A C atom (in C12H33HfN4; bonded to 3 H and N; one of 4 alike) of reacted Hf(NEtMe)4 (turned into C12H33HfN4 (with H from the slab, on O)) on Si(100)-(2×1) with every dimer capped by one OH and one H, the OH groups aligned on one side of the row (θ = 0.42 nm⁻²) was studied in r²SCAN ΔSCF on r²SCAN+rVV10 geometries (remark: not checked against measurements; the surface is metastable, as it has a lower form; other products may be lower), where its core-level shift of C 1s, referenced to C bonded to 3 H and N in isolated Hf(NEtMe)4, mean of 4 such atoms equals -1.31 eV, its initial-state term of the C 1s BE shift, ref. C bonded to 3 H and N in gaseous Hf(NEtMe)4 (average of 4 such atoms) equals 0.10 eV and its final-state (screening) contribution to the C 1s core-level shift relative to C bonded to 3 H and N in gaseous Hf(NEtMe)4, a mean over 4 such atoms equals -1.41 eV.